First-principles data

crystal  space group  system  functional  work function φ [eV]
hexagonal Pb4Bi3  P6_3/m  (14-50) slab  r2SCAN+rVV10  4.01
cubic Dy2RhAg  Fm-3m  (331) slab  r2SCAN  3.23
ScBeSi  P63/mmc  (10-12) surface  r2SCAN  4.14
tetragonal ScTi2Ru3  P4/mmm  (110) slab  r2SCAN  4.24